DFT results

Crystal  Case  Method  Remark  two-body interaction energy at 1.1 Å separation [eV]  two-body interaction energy at 1.2 Å separation [eV]  two-body interaction energy at 1.3 Å separation [eV]  two-body interaction energy at 1.4 Å separation [eV]  two-body interaction energy at 1.5 Å separation [eV]  two-body interaction energy at 1.6 Å separation [eV]
free pair of neutral hafnium and tungsten atoms  lowest-energy electronic solution found, vs. two non-interacting atoms  scalar-relativistic PBE0  not checked against measurements; lacks spin-orbit coupling, which matters here  152.7  91.71  54.64  31.88  18.00  9.596